1. trigonal MnFe$_3$Se$_4$F$_4$ (space group P3m1): rev-vdW-DF2 volume 16.1 Å³/atom